Simulation summary

DFT (r2SCAN) gives Pt10LiPdAg4 (Cmmm) an average distance from Li to its 12 nearest neighbors of 2.739 angstrom.